formula; symmetry; system; theory; remark; result
Ir; -; migration of the N interstitial, path: the lowest for long-range travel; r2SCAN; -; migration barrier 2.30 eV
trigonal Ta₂C; P-3m1, trigonal; migration of the Ru interstitial; PBEsol on r²SCAN geometries; "not checked against measurements; a lower, disordered structure isn't counted"; "migration barrier (within the (001) plane) 2.47 eV; migration barrier (in all three dimensions) 3.05 eV; solution energy at the highest saddle (against bulk Ru) 8.78 eV"
Al adatom on Al-terminated D023 Al3Zr(103); -; most stable termination, unreconstructed; RPBE; "the same calculation in r2SCAN missed its lab check on pure metals' adatoms; this ideal face wouldn't be stable in equilibrium"; "migration barrier (along [010]) 0.61 eV; migration barrier counted from the lowest metastable state on its path (along [010]) 0.47 eV; migration barrier (across [010]) 0.96 eV"
Ti; P63/mmc; Co migration by the interstitial mechanism; r2SCAN; "not checked against measurements; a lower path may be missing; activation energies built on it missed their lab check"; "migration barrier (along [001]) 0.14 eV; upper bound on the migration barrier (in all three dimensions) 0.20 eV"
orthorhombic TiSi₂; Fddd, orthorhombic; migration of the Ta interstitial, a is the shortest and c the longest lattice vector; r2SCAN; "not checked against measurements; a lower, disordered structure isn't counted"; "migration barrier (along [101]) 1.52 eV; migration barrier (in all three dimensions) 1.73 eV; solution energy at the highest saddle (against bulk Ta) 4.28 eV; energy of the true interstitial above the lowest form, where it takes a host atom's site 0.39 eV; migration barrier as a true interstitial, never resting on a host atom's site 1.34 eV"
tetragonal MoSi₂; I4/mmm, tetragonal; migration of the Pt interstitial; PBEsol on r²SCAN geometries; not checked against measurements; "migration barrier (within the (001) plane) 3.28 eV; upper bound on the migration barrier (in all three dimensions) 3.87 eV"
cubic ZrN; Fm-3m, cubic; vacancy-mediated migration of Zn, occupying the N lattice site, associated with a missing N atom; PBEsol on r²SCAN geometries; "not checked against measurements; activation energies built on it missed their lab check"; "migration barrier (in all three dimensions) 3.06 eV; top of the highest hop in which the guest moves (above the lowest guest-vacancy pair) 3.03 eV"
cubic NiAl; Pm-3m, cubic; vacancy-mediated migration of Ag, occupying the Al lattice site, associated with a missing Al atom; r2SCAN; "not checked against measurements; activation energies built on it missed their lab check"; "migration barrier (in all three dimensions) 2.31 eV; top of the highest hop in which the guest moves (above the lowest guest-vacancy pair) 2.31 eV"
bixbyite In2O3; Ia-3; Mg migration by the interstitial mechanism, path: the lowest for long-range travel, charge +2; HSE06; not checked against measurements; "migration barrier 1.08 eV; migration volume (positive if pressure raises the barrier) 6.4 Å³; slope of the migration barrier with tensile biaxial strain in the (001) plane (minimum over orientations) -122 meV/%; slope of the migration barrier with tensile biaxial strain in the (001) plane (maximum over orientations) -25 meV/%; slope of the migration barrier with tensile strain under uniaxial stress along [110] (minimum over orientations) -96 meV/%; slope of the migration barrier with tensile strain under uniaxial stress along [110] (maximum over orientations) 58 meV/%"
Ti5Si3; P63/mcm; Ni migration by the interstitial mechanism; RPBE on r²SCAN geometries; not checked against measurements; "migration barrier (along [001]) 0.26 eV; migration barrier (in all three dimensions) 2.24 eV; solution energy at the highest saddle (against bulk Ni) 0.73 eV"
wurtzite AlN; P63mc; Ag migration by the interstitial mechanism, path: the lowest for long-range travel within one plane, charge +1; PBEsol; not checked against measurements; "migration barrier 0.92 eV; migration volume (positive if pressure raises the barrier) 2.4 Å³; slope of the migration barrier with tensile biaxial strain in the (001) plane -67 meV/%; slope of the migration barrier with tensile strain under uniaxial stress along [100] (minimum over orientations) -26 meV/%; slope of the migration barrier with tensile strain under uniaxial stress along [100] (maximum over orientations) -19 meV/%"
cubic Ta; Im-3m, cubic; diffusion of the Mn_Ta-Va_Ta complex, path: the lowest for long-range travel; RPBE; -; migration barrier 1.35 eV
monoclinic ZrO₂; P2₁/c, monoclinic; migration of the Cu interstitial, path: the lowest for long-range travel within one plane, charge +1; HSE06; not checked against measurements; "migration barrier 1.77 eV; migration volume (positive if pressure raises the barrier) 7.0 Å³; slope of the migration barrier with tensile biaxial strain in the (001) plane -108 meV/%; slope of the migration barrier with tensile strain under uniaxial stress along [100] -30 meV/%"
Si; -; migration of the Ni interstitial, path: the lowest for long-range travel, charge 0; r2SCAN; -; migration barrier 0.14 eV
alpha-quartz SiO2; P3221; H migration by the interstitial mechanism, path: the lowest for long-range travel along one line, charge -1; HSE06; not checked against measurements; migration barrier 0.32 eV
tetragonal Mo₂N; I4₁/amd, tetragonal; migration of the Ru interstitial; r2SCAN; "not checked against measurements; the host's order may not be its lowest; the perfect host can distort, which makes this less sure; a lower, rearranged form of the interstitial may be missing; a lower, disordered structure isn't counted"; "migration barrier (in all three dimensions) 1.29 eV; solution energy at the highest saddle (against bulk Ru) 6.33 eV"
Ni; -; vacancy-mediated Ni self-diffusion, path: a nearest-neighbour hop; PBEsol; -; migration barrier 1.21 eV
diffusion of the pair of substitutional Cr and a vacancy on Al sites in bulk corundum Al2O3; -; net charge -3 e; DD-PBE0; "not checked against measurements; no finite-size charge correction"; migration barrier 3.02 eV
4H-SiC; P6₃mc, hexagonal; migration of the Cu interstitial, path: the lowest for long-range travel, charge +1; r2SCAN; not checked against measurements; migration barrier 1.70 eV
hexagonal VSi₂; P6₂22, hexagonal; Va_Si; RPBE; the same calculation in r2SCAN missed its lab check on diffusion in compounds; "migration barrier (in the basal plane) 0.54 eV; activation energy of diffusion, formation plus migration (in the basal plane, stoichiometric crystal at 300 °C) 2.46 eV; migration barrier (along c) 0.69 eV; activation energy of diffusion, formation plus migration (along c, stoichiometric crystal at 300 °C) 2.61 eV"
diffusion of the Sc vacancy along the coincidence interface of Al3Sc(111) with O-terminated α-quartz SiO2(0001); -; coincidence-site match of 3:4 surface cells, θ = 30°, SiO₂ strain 1.7%, 1.7%; PBEsol; "the same calculation in r2SCAN missed its lab check; an idealized interface; a lower structure may exist"; "migration barrier (along [10-1]) 2.42 eV; migration barrier (along [-12-1]) 2.42 eV; migration barrier in the easiest direction minus the bulk's -1.10 eV; migration barrier in the easiest direction minus the bulk's, plus the segregation energy -2.27 eV"
Re; P63/mmc; Ti migration by the vacancy mechanism, on Re's site, paired with a vacancy of Re; r2SCAN; not checked against measurements; "migration barrier (in all three dimensions) 1.63 eV; top of the highest hop in which the guest moves (above the lowest guest-vacancy pair) 0.25 eV; solute-vacancy binding energy (positive if they attract) 0.27 eV"
Cu; Fm-3m; Ru migration by the vacancy mechanism, on Cu's site, paired with a vacancy of Cu; optB86b-vdW on r²SCAN geometries; not checked against measurements; "migration barrier (in all three dimensions) 1.19 eV; top of the highest hop in which the guest moves (above the lowest guest-vacancy pair) 1.19 eV; solute-vacancy binding energy (positive if they attract) 0.01 eV"
hexagonal NbN; P-6m2, hexagonal; vacancy-mediated migration of Cu, occupying the Nb lattice site, associated with a missing Nb atom; r2SCAN; "not checked against measurements; activation energies built on it missed their lab check"; "migration barrier (within the (001) plane) 2.24 eV; upper bound on the migration barrier (in all three dimensions) 3.74 eV; top of the highest hop in which the guest moves (above the lowest guest-vacancy pair) 0.82 eV"
cubic HfN; Fm-3m, cubic; vacancy-mediated migration of Ru, occupying the N lattice site, associated with a missing N atom; PBEsol on r²SCAN geometries; "not checked against measurements; activation energies built on it missed their lab check"; "migration barrier (in all three dimensions) 3.15 eV; top of the highest hop in which the guest moves (above the lowest guest-vacancy pair) 1.98 eV"
diffusion of the Si vacancy along the Σ3 (112)[1-10] symmetric tilt grain boundary in fluorite CoSi2; -; -; PBEsol; not checked against measurements; "migration barrier (along [1-10]) 1.05 eV; migration barrier (along [11-1]) 1.65 eV; migration barrier in the easiest direction minus the bulk's -0.68 eV; migration barrier in the easiest direction minus the bulk's, plus the segregation energy -1.61 eV"
tetragonal TiTaN₂; I4₁/amd, tetragonal; vacancy-mediated migration of Ni, ordered compound, not a random alloy, X_N–V_N pair (X = migrating atom); RPBE on r²SCAN geometries; "not checked against measurements; activation energies built on it missed their lab check"; "migration barrier (within the (001) plane) 2.50 eV; upper bound on the migration barrier (in all three dimensions) 2.50 eV; top of the highest hop in which the guest moves (above the lowest guest-vacancy pair) 2.18 eV"
tetragonal Nb₄N₃; I4/mmm, tetragonal; vacancy-mediated migration of Al, occupying the Nb lattice site, associated with a missing Nb atom; HSE06 on r²SCAN geometries; "not checked against measurements; a hybrid on so coarse a k-mesh is unreliable in a metal; activation energies built on it missed their lab check"; migration barrier (within the (001) plane) 3.86 eV
tetragonal W₅Si₃; I4/mcm, tetragonal; Va_W; RPBE; the same calculation in r2SCAN missed its lab check on diffusion in compounds; "migration barrier (in the basal plane) 4.23 eV; activation energy of diffusion, formation plus migration (in the basal plane, stoichiometric crystal at 300 °C) 4.59 eV; migration barrier (along c) 2.72 eV; activation energy of diffusion, formation plus migration (along c, stoichiometric crystal at 300 °C) 3.08 eV"
cubic Al₂Lu; Fd-3m, cubic; complex of one Lu atom on an Al site and one Al vacancy; r2SCAN; this method missed its lab check on diffusion in compounds; "migration barrier 1.31 eV; activation energy of diffusion, formation plus migration (stoichiometric crystal at 300 °C) 4.31 eV"
Au; -; diffusion of the Zr_Au-Va_Au complex, path: the lowest for long-range travel; RPBE; -; migration barrier 1.26 eV
orthorhombic CaSi; Cmcm, orthorhombic; complex of one Ca atom on an Si site and one Si vacancy; PBEsol; the same calculation in r2SCAN missed its lab check on diffusion in compounds; "migration barrier (along c) 1.72 eV; activation energy of diffusion, formation plus migration (along c, stoichiometric crystal at 300 °C) 5.58 eV; migration barrier counted from the lowest metastable state on its path (along c) 0.71 eV"